Simulation summary

## LuYTa2O8 (P2)
MACE-MPA-0+D3(BJ) (machine-learned potential) results
formation energy per atom: -3.50 eV/atom

## Al7AsSb6 (R3m)
r2SCAN results
formation energy per atom: -0.30 eV/atom

## Be2Cd4SeTe5 (P3m1)
HSE06 results
computed E_gap: 1.49 eV

## Ta2InC (R3m)
PBEsol results
near-Fermi-level density of states (DOS, window half-width ≈ 0.2 eV): 0.389 states/eV per atom
average Fermi velocity: 5.011 10⁵ m/s

## TiInSeS (R3m)
PBEsol+DMFT results
largest persistent d-electron local moment in the paramagnet: 0.190 Bohr magnetons
maximum instantaneous local moment of a d shell: 1.539 Bohr magnetons
mass enhancement m*/m: 1.150

## ordered Cd0.75Hg0.25S0.75Te0.25 (Cm)
HSE06 results
formation energy per atom: -0.60 eV/atom

## LaTaO4 (I41/a), pressure: 1.5 GPa
PBEsol results
computed E_gap: 4.61 eV

## Ta2N (P63/mmc)
r2SCAN results
crystallographic density Dx: 15.53 g/cm3
nearest-neighbor distance averaged over all atoms: 2.225 Å
unit-cell parameter a: 2.933 Å
lattice constant c: 10.79 Å
avg. NN distance at the Ta site (3 neighbors): 2.225 Å
experimental value: Ta2N (hexagonal, P63/mmc): density = 15.86 g/cm³ (theoretical (X-ray) density)

## Na3In2GaO6 (P-31m)
PBEsol results
remark: without LO-TO splitting
highest optical phonon frequency at Γ: 507 cm⁻¹

## BeZnTe2 (Pmc21)
r2SCAN+D3(BJ)-ATM results
remark: doubtful: it includes the strain energy of another functional's geometry
formation energy per atom: -0.48 eV/atom

## Pt5Au (P4/mmm), under biaxial strain of +2.4% in the (001) plane, other dimensions fixed
HSE06 results
softest optical mode frequency at q = 0 (negative if unstable): 25.29 cm⁻¹

## FeInAl2 (I4/mmm)
PBEsol results
remark: without LO-TO splitting
highest optical phonon frequency at Γ: 332 cm⁻¹

## Ba2Y2LiAg3 (I4mm)
HSE06 results
softest optical mode frequency at q = 0 (negative if unstable): 46.31 cm⁻¹

## BFCl2 (Cmcm), at 1.5 GPa
optB88-vdW results
remark: without LO-TO splitting
highest optical phonon frequency at Γ: 1185 cm⁻¹

## K2ZnGeCl6 (R3), (10-10) plane strained biaxially by -1.5%
PBEsol results
softest optical mode frequency at q = 0 (negative if unstable): 36.61 cm⁻¹

## GaBNP (P3m1), pressure: 2 GPa
r2SCAN results
volume: 11.7 A^3/atom

## Ac2PH2Br (P-3m1)
PET-MAD-S 1.6 (machine-learned potential) results
volume: 22.4 A^3/atom

## AuIn3As2Te2 (P-4m2), pressure: 6 GPa
PBEsol+D4 results
remark: without LO-TO splitting
highest optical phonon frequency at Γ: 244 cm⁻¹

## HfSeH2 (R-3m), (0001) plane strained biaxially by -3%
rev-vdW-DF2 results
strain energy per atom: 19.51 meV/atom
avg. in-plane stress (+ = tension): -8.575 GPa

## Pt3Ni2Au (P4/mmm), pressure: 2.5 GPa
LDA results
computed E_gap: 0.00 eV

## Mg2PdSi2 (P4/mbm)
PET-OMAD-S (machine-learned potential) results
volume: 16.5 A^3/atom

## InHBr2 (P63/mmc)
HSE06+D3 results
remark: without LO-TO splitting
highest optical phonon frequency at Γ: 950 cm⁻¹

## Cs2Mg2SnTe4 (C2/m)
r2SCAN+SOC results
remark: doubtful
me*: 0.45 m0

## ZrSb2 (P4/nmm)
HISS results
near-Fermi-level density of states (DOS, window half-width ≈ 0.2 eV): 0.329 states/eV per atom